Calculations on LaCuOTe in P4/nmm, no. 129 with DFT-HSE06 yield a complexity factor of the electrons in HSE06 of 1.4, an electron mass in HSE06, in the lightest direction of 0.29 mₑ, an electron mass in HSE06, in the heaviest direction of 1.59 mₑ, a least vertical distance from the electrons' band to the next, near its edge, in HSE06 of 0.46 eV, an assured complexity factor of the electrons in HSE06 of 1.4 and an assured density-of-states mass of the electrons in HSE06 of 0.49 mₑ.
With DFT-HSE06, we obtain for half-Heusler TiPtGe in F-43m a complexity factor of the electrons in HSE06 of 3, an electron mass in HSE06, in the lightest direction of 1.46 mₑ, an electron mass in HSE06, in the heaviest direction of 1.46 mₑ, a least vertical distance from the electrons' band to the next, near its edge, in HSE06 of 0.02 eV, an assured complexity factor of the electrons in HSE06 of 3 and an assured density-of-states mass of the electrons in HSE06 of 3.03 mₑ.
Calculations on chalcopyrite CdSnP$_2$ with DFT-HSE06 yield a complexity factor of the electrons in HSE06 of 0.9, an electron mass in HSE06, in the lightest direction of 0.09 mₑ, an electron mass in HSE06, in the heaviest direction of 0.10 mₑ, a least vertical distance from the electrons' band to the next, near its edge, in HSE06 of 0.92 eV, an assured complexity factor of the electrons in HSE06 of 0.9 and an assured density-of-states mass of the electrons in HSE06 of 0.09 mₑ.
With DFT-HSE06, we obtain for AgInSiS$_4$ in I$\bar{4}$, no. 82 a complexity factor of the electrons in HSE06 of 1, an electron mass in HSE06, in the lightest direction of 0.27 mₑ, an electron mass in HSE06, in the heaviest direction of 0.39 mₑ, a least vertical distance from the electrons' band to the next, near its edge, in HSE06 of 1.47 eV, an assured complexity factor of the electrons in HSE06 of 1 and an assured density-of-states mass of the electrons in HSE06 of 0.29 mₑ.
Calculations on CuAu-I ordered InGaAs2 in P-4m2 with DFT-HSE06 yield a complexity factor of the electrons in HSE06 of 0.9, an electron mass in HSE06, in the lightest direction of 0.04 mₑ, an electron mass in HSE06, in the heaviest direction of 0.05 mₑ, a least vertical distance from the electrons' band to the next, near its edge, in HSE06 of 1.41 eV, an assured complexity factor of the electrons in HSE06 of 0.9 and an assured density-of-states mass of the electrons in HSE06 of 0.04 mₑ.
Calculations on orthorhombic antiperovskite Ba$_3$GeO with DFT-HSE06 yield a complexity factor of the electrons in HSE06 of 1, an electron mass in HSE06, in the lightest direction of 0.23 mₑ, an electron mass in HSE06, in the heaviest direction of 0.91 mₑ, a least vertical distance from the electrons' band to the next, near its edge, in HSE06 of 0.14 eV, an assured complexity factor of the electrons in HSE06 of 1 and an assured density-of-states mass of the electrons in HSE06 of 0.39 mₑ.
With DFT-HSE06, we obtain for Si$_2$Se in Ama2, no. 40 a complexity factor of the electrons in HSE06 of 2.8, an electron mass in HSE06, in the lightest direction of 0.11 mₑ, an electron mass in HSE06, in the heaviest direction of 1.11 mₑ, a least vertical distance from the electrons' band to the next, near its edge, in HSE06 of 0.92 eV, an assured complexity factor of the electrons in HSE06 of 2.8 and an assured density-of-states mass of the electrons in HSE06 of 0.51 mₑ.
With DFT-HSE06, we obtain for ZnGa$_2$O$_4$ spinel a complexity factor of the electrons in HSE06 of 1, an electron mass in HSE06, in the lightest direction of 0.28 mₑ, an electron mass in HSE06, in the heaviest direction of 0.28 mₑ, an assured complexity factor of the electrons in HSE06 of 1, an assured density-of-states mass of the electrons in HSE06 of 0.28 mₑ and a least vertical distance from the electrons' band to the next, near its edge, in HSE06, up to 5 eV of 3.56 eV.
Calculations on CuInSnSe$_4$ in I$\bar{4}$, no. 82 with DFT-HSE06 yield a complexity factor of the electrons in HSE06 of 0.9, an electron mass in HSE06, in the lightest direction of 0.14 mₑ, an electron mass in HSE06, in the heaviest direction of 0.20 mₑ, a least vertical distance from the electrons' band to the next, near its edge, in HSE06 of 1.36 eV, an assured complexity factor of the electrons in HSE06 of 0.9 and an assured density-of-states mass of the electrons in HSE06 of 0.15 mₑ.
With DFT-HSE06, we obtain for AgIn2AsTe2 in I-4m2 a complexity factor of the electrons in HSE06 of 0.8, an electron mass in HSE06, in the lightest direction of 0.05 mₑ, an electron mass in HSE06, in the heaviest direction of 0.06 mₑ, a least vertical distance from the electrons' band to the next, near its edge, in HSE06 of 1.48 eV, an assured complexity factor of the electrons in HSE06 of 0.8 and an assured density-of-states mass of the electrons in HSE06 of 0.05 mₑ.
With DFT-HSE06, we obtain for chalcopyrite BeSnAs$_2$ a complexity factor of the electrons in HSE06 of 3.2, an electron mass in HSE06, in the lightest direction of 0.23 mₑ, an electron mass in HSE06, in the heaviest direction of 1.54 mₑ, a least vertical distance from the electrons' band to the next, near its edge, in HSE06 of 0.12 eV, an assured complexity factor of the electrons in HSE06 of 3.2 and an assured density-of-states mass of the electrons in HSE06 of 0.69 mₑ.
Calculations on defect chalcopyrite ZnGa$_2$Se$_4$ with DFT-HSE06 yield a complexity factor of the electrons in HSE06 of 1, an electron mass in HSE06, in the lightest direction of 0.17 mₑ, an electron mass in HSE06, in the heaviest direction of 0.22 mₑ, a least vertical distance from the electrons' band to the next, near its edge, in HSE06 of 0.97 eV, an assured complexity factor of the electrons in HSE06 of 1 and an assured density-of-states mass of the electrons in HSE06 of 0.17 mₑ.
With DFT-HSE06, we obtain for ordered Ga$_{0.5}$Al$_{0.5}$Te in P$\bar{6}$m2, no. 187 a complexity factor of the electrons in HSE06 of 3.5, an electron mass in HSE06, in the lightest direction of 0.35 mₑ, an electron mass in HSE06, in the heaviest direction of 0.99 mₑ, a least vertical distance from the electrons' band to the next, near its edge, in HSE06 of 0.23 eV, an assured complexity factor of the electrons in HSE06 of 3.5 and an assured density-of-states mass of the electrons in HSE06 of 1.03 mₑ.
Calculations on sphalerite ZnTe with DFT-HSE06 yield a complexity factor of the electrons in HSE06 of 0.9, an electron mass in HSE06, in the lightest direction of 0.12 mₑ, an electron mass in HSE06, in the heaviest direction of 0.12 mₑ, a least vertical distance from the electrons' band to the next, near its edge, in HSE06 of 2.98 eV, an assured complexity factor of the electrons in HSE06 of 0.9 and an assured density-of-states mass of the electrons in HSE06 of 0.12 mₑ.
Calculations on CdIn$_4$I$_6$ in P4/mnc, no. 128 with DFT-HSE06 yield a complexity factor of the electrons in HSE06 of 0.9, an electron mass in HSE06, in the lightest direction of 0.28 mₑ, an electron mass in HSE06, in the heaviest direction of 0.35 mₑ, a least vertical distance from the electrons' band to the next, near its edge, in HSE06 of 0.38 eV, an assured complexity factor of the electrons in HSE06 of 0.9 and an assured density-of-states mass of the electrons in HSE06 of 0.31 mₑ.
Calculations on GaGeI in Cmcm, no. 63 with DFT-HSE06 yield a complexity factor of the electrons in HSE06 of 4, an electron mass in HSE06, in the lightest direction of 0.12 mₑ, an electron mass in HSE06, in the heaviest direction of 0.43 mₑ, a least vertical distance from the electrons' band to the next, near its edge, in HSE06 of 0.00 eV, an assured complexity factor of the electrons in HSE06 of 1.2 and an assured density-of-states mass of the electrons in HSE06 of 0.17 mₑ.
With DFT-HSE06, we obtain for Bi$_3$SbO$_7$ in P$\bar{1}$, no. 2 a complexity factor of the electrons in HSE06 of 2, an electron mass in HSE06, in the lightest direction of 0.73 mₑ, an electron mass in HSE06, in the heaviest direction of 1.88 mₑ, a least vertical distance from the electrons' band to the next, near its edge, in HSE06 of 0.20 eV, an assured complexity factor of the electrons in HSE06 of 2 and an assured density-of-states mass of the electrons in HSE06 of 1.58 mₑ.
With DFT-HSE06, we obtain for Tl2CdGeTe4 in I-42m a complexity factor of the electrons in HSE06 of 2.7, an electron mass in HSE06, in the lightest direction of 0.34 mₑ, an electron mass in HSE06, in the heaviest direction of 0.34 mₑ, a least vertical distance from the electrons' band to the next, near its edge, in HSE06 of 0.67 eV, an assured complexity factor of the electrons in HSE06 of 1.9 and an assured density-of-states mass of the electrons in HSE06 of 0.51 mₑ.
Calculations on Ba$_2$In$_2$O$_5$ in Ima2, no. 46 with DFT-HSE06 yield a complexity factor of the electrons in HSE06 of 1, an electron mass in HSE06, in the lightest direction of 0.27 mₑ, an electron mass in HSE06, in the heaviest direction of 0.31 mₑ, a least vertical distance from the electrons' band to the next, near its edge, in HSE06 of 2.51 eV, an assured complexity factor of the electrons in HSE06 of 1 and an assured density-of-states mass of the electrons in HSE06 of 0.29 mₑ.
With DFT-HSE06, we obtain for BaAg$_2$SiS$_4$ in I222, no. 23 a complexity factor of the electrons in HSE06 of 1, an electron mass in HSE06, in the lightest direction of 0.22 mₑ, an electron mass in HSE06, in the heaviest direction of 0.43 mₑ, a least vertical distance from the electrons' band to the next, near its edge, in HSE06 of 1.35 eV, an assured complexity factor of the electrons in HSE06 of 1 and an assured density-of-states mass of the electrons in HSE06 of 0.29 mₑ.
With DFT-HSE06, we obtain for antifluorite Mg$_2$Ge a complexity factor of the electrons in HSE06 of 3.2, an electron mass in HSE06, in the lightest direction of 0.26 mₑ, an electron mass in HSE06, in the heaviest direction of 0.26 mₑ, a least vertical distance from the electrons' band to the next, near its edge, in HSE06 of 0.49 eV, an assured complexity factor of the electrons in HSE06 of 3.2 and an assured density-of-states mass of the electrons in HSE06 of 0.56 mₑ.
Calculations on 2H-WSe$_2$ with DFT-HSE06 yield a complexity factor of the electrons in HSE06 of 5.8, an electron mass in HSE06, in the lightest direction of 0.50 mₑ, an electron mass in HSE06, in the heaviest direction of 0.50 mₑ, a least vertical distance from the electrons' band to the next, near its edge, in HSE06 of 0.69 eV, an assured complexity factor of the electrons in HSE06 of 5.8 and an assured density-of-states mass of the electrons in HSE06 of 1.62 mₑ.
With DFT-HSE06, we obtain for MgZn$_2$Se$_3$ in Cmc2$_1$, no. 36 a complexity factor of the electrons in HSE06 of 1, an electron mass in HSE06, in the lightest direction of 0.16 mₑ, an electron mass in HSE06, in the heaviest direction of 0.18 mₑ, a least vertical distance from the electrons' band to the next, near its edge, in HSE06 of 0.98 eV, an assured complexity factor of the electrons in HSE06 of 1 and an assured density-of-states mass of the electrons in HSE06 of 0.16 mₑ.
Calculations on CaGaGeH in P3m1 with DFT-HSE06 yield a complexity factor of the electrons in HSE06 of 9.6, an electron mass in HSE06, in the lightest direction of 0.20 mₑ, an electron mass in HSE06, in the heaviest direction of 0.85 mₑ, a least vertical distance from the electrons' band to the next, near its edge, in HSE06 of 0.85 eV, an assured complexity factor of the electrons in HSE06 of 9.6 and an assured density-of-states mass of the electrons in HSE06 of 1.23 mₑ.
With DFT-HSE06, we obtain for CuAl3P2Se2 in P-4m2 a complexity factor of the electrons in HSE06 of 3.3, an electron mass in HSE06, in the lightest direction of 0.30 mₑ, an electron mass in HSE06, in the heaviest direction of 20.1 mₑ, a least vertical distance from the electrons' band to the next, near its edge, in HSE06 of 0.00 eV, an assured complexity factor of the electrons in HSE06 of 3.2 and an assured density-of-states mass of the electrons in HSE06 of 0.96 mₑ.
Calculations on ordered ZnSnAs$_{0.5}$P$_{1.5}$ in C2, no. 5 with DFT-HSE06 yield a complexity factor of the electrons in HSE06 of 0.9, an electron mass in HSE06, in the lightest direction of 0.10 mₑ, an electron mass in HSE06, in the heaviest direction of 0.11 mₑ, a least vertical distance from the electrons' band to the next, near its edge, in HSE06 of 0.42 eV, an assured complexity factor of the electrons in HSE06 of 0.9 and an assured density-of-states mass of the electrons in HSE06 of 0.10 mₑ.
With DFT-HSE06, we obtain for ZnWN$_2$ in P6$_3$/mmc, no. 194 a complexity factor of the electrons in HSE06 of 6, an electron mass in HSE06, in the lightest direction of 0.36 mₑ, an electron mass in HSE06, in the heaviest direction of 0.54 mₑ, a least vertical distance from the electrons' band to the next, near its edge, in HSE06 of 1.3 eV, an assured complexity factor of the electrons in HSE06 of 6 and an assured density-of-states mass of the electrons in HSE06 of 1.53 mₑ.
With DFT-HSE06, we obtain for Ba2SiTe4 in P21/m a complexity factor of the electrons in HSE06 of 1.3, an electron mass in HSE06, in the lightest direction of 0.46 mₑ, an electron mass in HSE06, in the heaviest direction of 3.39 mₑ, a least vertical distance from the electrons' band to the next, near its edge, in HSE06 of 0.31 eV, an assured complexity factor of the electrons in HSE06 of 1.3 and an assured density-of-states mass of the electrons in HSE06 of 0.85 mₑ.
With DFT-HSE06, we obtain for Bi$_2$O$_2$(TeO$_3$) in Aem2, no. 39 a complexity factor of the electrons in HSE06 of 1.3, an electron mass in HSE06, in the lightest direction of 0.54 mₑ, an electron mass in HSE06, in the heaviest direction of 4.91 mₑ, a least vertical distance from the electrons' band to the next, near its edge, in HSE06 of 0.61 eV, an assured complexity factor of the electrons in HSE06 of 1.3 and an assured density-of-states mass of the electrons in HSE06 of 1.09 mₑ.
Calculations on TlMoO$_2$(PO$_4$) in Fddd, no. 70 with DFT-HSE06 yield a complexity factor of the electrons in HSE06 of 1, an electron mass in HSE06, in the lightest direction of 2.60 mₑ, an electron mass in HSE06, in the heaviest direction of 7.60 mₑ, a least vertical distance from the electrons' band to the next, near its edge, in HSE06 of 0.08 eV, an assured complexity factor of the electrons in HSE06 of 1 and an assured density-of-states mass of the electrons in HSE06 of 3.19 mₑ.
With DFT-HSE06, we obtain for Tb2SnS5 in Pbam (remark: without spin-orbit coupling) a complexity factor of the electrons in HSE06 of 1.1, an electron mass in HSE06, in the lightest direction of 0.19 mₑ, an electron mass in HSE06, in the heaviest direction of 0.57 mₑ, a least vertical distance from the electrons' band to the next, near its edge, in HSE06 of 1.13 eV, an assured complexity factor of the electrons in HSE06 of 1.1 and an assured density-of-states mass of the electrons in HSE06 of 0.27 mₑ.
With DFT-HSE06, we obtain for CoPSe in Pbca, no. 61 a complexity factor of the electrons in HSE06 of 1.4, an electron mass in HSE06, in the lightest direction of 0.61 mₑ, an electron mass in HSE06, in the heaviest direction of 2.04 mₑ, a least vertical distance from the electrons' band to the next, near its edge, in HSE06 of 0.16 eV, an assured complexity factor of the electrons in HSE06 of 1.4 and an assured density-of-states mass of the electrons in HSE06 of 1.34 mₑ.